Calculated properties

Q: What does optB88-vdW//r2SCAN+rVV10 give for RuO4 adsorbed on a full inhibitor layer of 1-octanethiol (bound by OctSH → C8H17S* + ½ H2; 6.1 per nm²), less one molecule per cell, on bare Cu(111) surface (slab cell with a surface area of 1.48 nm²) (remark: not checked against measurements)?
A: The energy change on adsorption of the intact molecule (negative if bound) is -2.65 eV.

Task: estimate the ωB97M-V//r2SCAN+rVV10 result for tricarbonyl(trimethylenemethane)ruthenium adsorbed on (2×1)-reconstructed Si(100) with each dimer capped by one NH₂ and one H (NH₂ groups all on the same side of the row) (slab cell with a surface area of 1.18 nm²) (remark: not checked against measurements).
Answer: energy change on adsorption of the intact molecule (negative if bound) -0.54 eV

Q: What does rev-vdW-DF2//r2SCAN+rVV10 give for dicarbonyl(cyclopentadienyl)(ethyl)ruthenium adsorbed on a full inhibitor layer of acetylacetone (enol) (bound by Hacac → C5H7O2* + ½ H2; 3.4 per nm²) on TiN(100) (clean surface) (slab cell with a surface area of 1.78 nm²) (remark: not checked against measurements; its electronic state is in doubt)?
A: The energy change on adsorption of the intact molecule (negative if bound) is -0.44 eV.

Task: estimate the optB88-vdW//r2SCAN+rVV10 result for (tert-butylimido)tris(dimethylamido)tantalum adsorbed on a full inhibitor layer of (dimethylamino)trimethylsilane (bound by SiMe3(NMe2) + H* → SiC3H9* + C2H7N; 2.8 per nm²), less one molecule per cell, on amorphous SiO₂ with 4.1 OH per 100 Å² of surface (slab cell with a surface area of 1.45 nm²) (remark: not checked against measurements; one patch of a glass that a learned potential made; the slab has a lower form).
Answer: energy change on adsorption of the intact molecule (negative if bound) -1.07 eV

Task: estimate the r2SCAN+rVV10 result for bis(cyclopentadienyl)dihydridomolybdenum adsorbed on amorphous HfO₂ with 6.7 OH per 100 Å² of surface (slab cell with a surface area of 1.19 nm²) (remark: not checked against measurements; one patch of a glass that a learned potential made).
Answer: energy change on adsorption of the intact molecule (negative if bound) -1.35 eV

Q: What does r2SCAN+rVV10 give for H2O adsorbed on a full inhibitor layer of CF3COOH (bound by CF3COOH → C2O2F3* + ½ H2; 6.3 per nm²) on bare Ru(0001) (1.57 nm² cell) (remark: this method missed its lab check on layers' densities and losses)?
A: The energy change on adsorption of the intact molecule (negative if bound) is -1.34 eV.

Task: estimate the ωB97M-V//r2SCAN+rVV10 result for HfCl4 adsorbed on a full inhibitor layer of octylphosphonic acid (bound by OctPO3H2 + NH2* → PC8H18O3* + NH3; 4.3 per nm²), less one molecule per cell, on amorphous Si₃N₄ with surface densities of 4.3 NH₂ and 4.3 NH per nm² (slab cell with a surface area of 1.16 nm²) (remark: not checked against measurements; one patch of a glass that a learned potential made; the reference layer relaxed to a lower form; the slab has a lower form).
Answer: energy change on adsorption of the intact molecule (negative if bound) -0.42 eV

Task: estimate the r2SCAN+rVV10 result for tetrakis(dimethylamido)hafnium adsorbed on a full inhibitor layer of benzoic acid (bound by PhCOOH → C7H5O2* + ½ H2; 2.0 per nm²), less one molecule per cell, on bare W(110) surface (slab cell with a surface area of 1.48 nm²) (remark: not checked against measurements).
Answer: energy change on adsorption of the intact molecule (negative if bound) -2.30 eV

Task: estimate the optB88-vdW//r2SCAN+rVV10 result for MoCl5 adsorbed on a full inhibitor layer of (dimethylamino)trimethylsilane (bound by SiMe3(NMe2) + H* → SiC3H9* + C2H7N; 3.3 per nm²), less one molecule per cell, on Si₀.₅Ge₀.₅(100) whose mixed Si-Ge dimers bear OH on Si and H on Ge, on alternating sides of the row (slab cell with a surface area of 1.22 nm²) (remark: not checked against measurements; an electron may have moved between the precursor and the surface; one random arrangement of the alloy).
Answer: energy change on adsorption of the intact molecule (negative if bound) -1.31 eV

Task: estimate the optB88-vdW//r2SCAN+rVV10 result for (cyclopentadienyl)tris(dimethylamido)hafnium adsorbed on (2×1) oxygen-covered Mo(110) surface (½ ML in threefold sites) (slab cell with a surface area of 1.12 nm²) (remark: not checked against measurements; crowded by its periodic images).
Answer: energy change on adsorption of the intact molecule (negative if bound) -1.75 eV

Task: estimate the HSE06-D3(BJ)//r2SCAN+rVV10 result for bis(cyclopentadienyl)ruthenium adsorbed on 4H-SiC(0001), with one OH on each top Si atom (0.98 nm² cell) (remark: not checked against measurements; on the hexagonally stacked one of this polytype's two terraces).
Answer: energy change on adsorption of the intact molecule (negative if bound) -0.60 eV

Task: estimate the rev-vdW-DF2//r2SCAN+rVV10 result for bis(ethylbenzene)molybdenum adsorbed on amorphous MoO₃ with an OH density of 4.1 nm⁻², as a model of native Mo oxide (slab cell with a surface area of 1.46 nm²) (remark: not checked against measurements; one patch of a glass that a learned potential made).
Answer: energy change on adsorption of the intact molecule (negative if bound) -2.28 eV